DFT results

compound	symmetry	system	theory	remark	formation energy [eV/atom]	expt.
Ni2FeO4	Fd-3m, No. 227	-	DFT-r2SCAN	-	-1.36	-
MgMo2O7	P21/c, No. 14	-	DFT-r2SCAN	-	-2.32	-
YV0.5Cr0.5O3	Pnma	random alloy	r2SCAN+U	-	-3.25	-
Nb1.5V1.5B2	P4/mbm	random alloy	DFT-r2SCAN	-	-0.68	-
SrSn0.625Zr0.375O3	I4/mcm, No. 140	random alloy	DFT-r2SCAN	The cell didn't keep the structure that is given, since the atoms of one kind of site moved 0.33 Å together, so its values are those of a distorted form	-2.90	-
ScAs0.5Se0.5	Fm-3m, No. 225	random alloy	DFT-r2SCAN	-	-1.75	-
RhSbTe4	P2/m, No. 10	-	r2SCAN+rVV10	-	-0.26	-
Sr2Co3	P-3m1	-	r2SCAN+rVV10	-	0.11	-
orthorhombic AgInS2	-	-	DFT-r2SCAN	-	-0.57	-
Li15Ta16O48	R3, No. 146	-	DFT-r2SCAN	-	-2.91	-
Lu2Ta2O7	Fd-3m	-	DFT-r2SCAN	-	-3.30	-
chalcopyrite ZnSnP2	I-42d	-	DFT-r2SCAN	-	-0.28	formation enthalpy -86.6 kJ/mol
HgNpCl5	P-1, No. 2	-	r2SCAN+rVV10	-	-1.74	-
Ba0.75Sr0.25NbO3	Pm-3m, No. 221	random alloy	DFT-r2SCAN	-	-3.11	-
ordered W0.5Mo0.5O3	Amm2, No. 38	-	DFT-r2SCAN	-	-2.18	-
YGdO3	Ia-3, No. 206	random alloy	DFT-r2SCAN	-	-3.79	-
Ba3FeO5	Pnma	-	DFT-r2SCAN	-	-2.51	-
ScPd2Sn0.5Al0.5	Fm-3m, No. 225	random alloy	DFT-r2SCAN	-	-0.93	-
cinnabar (HgS)	-	-	r2SCAN+rVV10	-	-0.24	formation enthalpy -58.2 kJ/mol (α (cinnabar), 298 K)
Sr2CaRh	Cmcm	-	r2SCAN+rVV10	-	-0.18	-
Bi2GaO5	C2/c, No. 15	-	DFT-r2SCAN	-	-1.39	-
La15GdO24	C2, No. 5	-	DFT-r2SCAN	-	-3.68	-
galena (PbS)	Fm-3m, No. 225	-	r2SCAN+rVV10	-	-0.67	formation enthalpy -100 kJ/mol (298 K)
Sm2CoScO6	P21/c, No. 14	-	DFT-r2SCAN	-	-3.19	-